Simulation summary

We ran transition-state theory on optB88-vdW//r²SCAN+rVV10 (no better than guessing on published processes) on the initial uptake of (ethylcyclopentadienyl)(pyrrolyl)ruthenium after the inhibitor bis(dimethylamino)dimethylsilane (100 Pa; a layer with a one-molecule gap in each cell wherever it stays, which leaves SiOCH with none) on pristine Ru(0001) against a methylated amorphous SiO2 model of SiOCH bearing 2.8 Si-CH3 and 1.4 OH groups per nm² (precursor gas at 10 Pa) (remark: r2SCAN+rVV10 missed its lab check on sticking probabilities; first steps on ideal surfaces, not a film's selectivity; one patch of a glass that a learned potential made; the limits are for a further step that takes 1 s or no time; the slab may have a lower form; this approach missed its lab check on selectivity; uptake on Ru(0001) is rough) and found that its lower limit of the common logarithm of the Ru(0001)-to-SiOCH uptake-rate ratio at 250 °C is 5.0 and its upper limit of the log10 uptake-rate ratio Ru(0001)/SiOCH at 250 °C is 8.2.